We ran HSE06 hybrid DFT on Sr2Ta2O7 in #36 (+3% biaxial strain in the (001) plane) and found that its theoretical band gap is 4.2 eV. In the lab, unstrained Sr2Ta2O7 (Cmcm) shows a band gap of 4.5 eV.